DFT results

In-Ga-Zn oxide (amorphous, 2:3:1 metal atomic ratio), O atom (bonded to 1 In and 2 Ga; 3.99 Å from the defect) at interstitial H (charge -1; as a hydroxyl; nearest metals Ga at 2.1 Å, Ga at 2.3 Å, In at 2.4 Å, Zn at 2.7 Å and Zn at 3.2 Å) | LAK on r²SCAN geometries (remark: such values missed their lab check; a learned potential made the glass; the structure isn't a minimum in HSE06; metals trap two of the electrons, and in HSE06 such forms are almost never as stable as charge +1) | ¹⁷O quadrupolar coupling constant C_Q 3.70 MHz
amorphous In-Ga oxide (In:Ga = 1:2), O atom (bonded to 3 Ga at 1.84 to 2.04 Å), defect-free, quenched sample 8 | r2SCAN meta-GGA (remark: such values missed their lab check; a learned potential made the glass) | ¹⁷O quadrupolar coupling constant C_Q 4.13 MHz | η_Q 0.69
amorphous Ga-Zn oxide (Ga:Zn = 1:2), O atom (bonded to 1 Ga and 2 Zn; 3.89 Å from the defect) at an O vacancy holding two H (charge +2; as one H on metal and a hydroxyl; the missing O was bonded to 1 Ga and 3 Zn; nearest metals Ga at 1.7 Å, Zn at 2.1 Å, Zn at 2.3 Å, Zn at 2.9 Å and Ga at 3.4 Å) | HSE06 on r²SCAN geometries (remark: such values missed their lab check; a learned potential made the glass) | ¹⁷O quadrupolar coupling constant C_Q 4.36 MHz
non-crystalline Ga-Zn oxide of metal composition Ga:Zn = 1:1, O atom (bonded to 2 Ga and 1 Zn; 3.20 Å from the defect) at interstitial H (charge -1; as a hydroxyl; nearest metals Zn at 2.3 Å, Zn at 2.4 Å, Ga at 2.6 Å, Zn at 2.9 Å and Ga at 2.9 Å) | HSE06 on r²SCAN geometries (remark: such values missed their lab check; a learned potential made the glass; metals trap two of the electrons; includes a lasting rearrangement of the glass) | ¹⁷O quadrupolar coupling constant C_Q 2.90 MHz
In-Ga-Zn oxide (amorphous, 2:1:2 metal atomic ratio), O atom (bonded to 1 In, 1 Ga and 2 Zn; 3.16 Å from the defect) at an O vacancy (charge +2; the missing O was bonded to 2 In and 1 Ga; nearest metals Ga at 2.0 Å, In at 2.2 Å, In at 2.5 Å, Ga at 3.3 Å and Zn at 3.6 Å) | r2SCAN meta-GGA (remark: such values missed their lab check; a learned potential made the glass; includes a lasting rearrangement of the glass) | ¹⁷O quadrupolar coupling constant C_Q 2.38 MHz | η_Q 0.68
amorphous In-Ga-Zn oxide (In:Ga:Zn = 1:2:1), O atom (bonded to 1 In, 2 Ga and 1 Zn; 3.51 Å from the defect) at an O vacancy (charge 0; the missing O was bonded to 1 In and 2 Zn; nearest metals Zn at 1.6 Å, In at 1.6 Å, Zn at 1.9 Å, Ga at 3.4 Å and Ga at 3.6 Å) | r2SCAN meta-GGA (remark: such values missed their lab check; a learned potential made the glass) | ¹⁷O quadrupolar coupling constant C_Q -3.08 MHz | η_Q 0.41
non-crystalline In-Ga oxide of metal composition In:Ga = 2:1, O atom (bonded to 1 In and 2 Ga at 1.87 to 2.16 Å), pristine, quenched model 6 | r2SCAN meta-GGA (remark: such values missed their lab check; a learned potential made the glass) | ¹⁷O quadrupolar coupling constant C_Q 4.36 MHz | η_Q 0.17
amorphous InGaZnO₄ generated with a cooling rate of 270 K/ps, O atom (bonded to 2 Ga and 2 Zn; 3.68 Å from the defect) at interstitial H (charge -1; as a hydroxyl; nearest metals Zn at 2.3 Å, Zn at 2.4 Å, In at 3.0 Å, Ga at 3.0 Å and In at 3.0 Å) | r2SCAN meta-GGA (remark: such values missed their lab check; a learned potential made the glass; metals trap two of the electrons, and in HSE06 such forms are almost never as stable as charge +1) | ¹⁷O quadrupolar coupling constant C_Q -3.01 MHz | η_Q 0.42